First-principles data

Q: What does DD-r2SCAN give for a La vacancy (V_La) in rhombohedral AlLaO3 (spin-polarized, total moment 4 μB at charge state +1 and 3 μB at charge state 0) (remark: the spin is unsure)?
A: The mass-weighted displacement ΔQ between the charge states (+1/0) is 3.02 amu^½ Å and the largest displacement of an atom between the charge states (+1/0) is 0.22 Å.

Q: What does r2SCAN+rVV10//rev-vdW-DF2 give for breakdown of CH2C(CH2)N already adsorbed on Hf/N-terminated HfN(100) into CH2CN* and CH2* (remark: the same calculation in rev-vdW-DF2 missed its lab check)?
A: The activation barrier from the adsorbed reactant is 1.51 eV.

Q: What does LAK on r2SCAN geometries give for an O atom (bonded to 1 In, 1 Ga and 1 Zn at 1.83 to 2.06 Å) in amorphous In-Ga-Zn oxide (In:Ga:Zn = 4:1:1) (defect-free, quenched sample 7) (remark: such values missed their lab check; a learned potential made the glass)?
A: The quadrupole coupling C_Q of ¹⁷O is 4.88 MHz.

Q: What does r2SCAN give for a Pb-on-Ga substitution (Pb_Ga) in GaP (remark: this charge state isn't settled)?
A: The distance from the Pb atom to its nearest neighbour, P (charge +1) is 2.54 Å, the displacement of the Pb atom from the lattice site (charge +1) is 0.06 Å, the distance from the Pb atom to its nearest neighbour, P (charge 0) is 2.61 Å, the displacement of the Pb atom from the lattice site (charge 0) is 0.05 Å, the distance from the Pb atom to its nearest neighbour, P (charge -1) is 2.66 Å and the displacement of the Pb atom from the lattice site (charge -1) is 0.56 Å.

Task: estimate the rev-vdW-DF2 result for SiClN(C(CH3)(NCH3))(CH3)* on CoSi2(110) (Co/Si termination).
Answer: shortest bond from adsorbate N to surface Si 1.75 Å, shortest bond from adsorbate C to surface Si 2.02 Å, shortest bond from adsorbate Si to surface Co 2.15 Å, shortest bond from adsorbate Si to surface Si 2.54 Å, longest C-N bond length within the adsorbate 1.48 Å and C-C bond length within the adsorbate 1.54 Å

Task: estimate the G0W0@r2SCAN + r2SCAN+rVV10 relaxation energies result for a Bi-on-Ge substitution (Bi_Ge) in cristobalite-like GeSe2 [I-42d, no. 122] (remark: spin-orbit coupling matters here, and is left out; a charge may not be stable; not converged with the cell's size; not checked against measurements).
Answer: transition level above valence band (+1/0) 0.81 eV and transition level above valence band (0/-1) 0.97 eV

Q: What does r2SCAN+rVV10 give for initially bare bixbyite In2O3(111), after adsorbing 6.8 HCl per nm² (1.78 nm² cell) (remark: a rebuilt layer, which a real surface needn't reach)?
A: The mean Bader charge before the modification (surface In bonded to 1 Cl of the added atoms) is 1.89 e, the mean Bader charge after the modification (surface In bonded to 1 Cl of the added atoms) is 1.95 e, the mean length of the intact back bonds to O before the modification (surface In bonded to 1 Cl of the added atoms) is 2.149 Å and the mean length of the intact back bonds to O after the modification (surface In bonded to 1 Cl of the added atoms) is 2.182 Å.

Q: What does HSE06 give for an intact O2 molecule in the interstitial space of amorphous In–Ga–Zn oxide (In/Ga/Zn = 2/1/2) (adjacent to a void, where the charge 0 state is a triplet O2 molecule with no metal bound to either O) (remark: a learned potential made the glass; not checked against measurements, and a related check on crystals missed; one site in one model)?
A: The transition level below conduction band (-1/-2) is 1.03 eV.